Ga on the C site in 4H-carborundum (#186) (4H polytype, hexagonal (h) C site, charge +2, 3 unpaired electrons, no free-carrier scattering, averaged over directions) was studied in PBEsol (partly with r2SCAN force constants) + T-matrix and Boltzmann transport (remark: the same calculation in r2SCAN missed its lab check on dopants that give free carriers; the defect's scattering is probably a little low; leaves out scattering by the defect's spin or reorientation; rough, as it's largely extrapolated to long waves; from a small supercell, whose images affect the defect strongly), where its κph (T = 300 K, n_def = 1 × 10²¹ cm⁻³) equals 55.0 W m⁻¹ K⁻¹.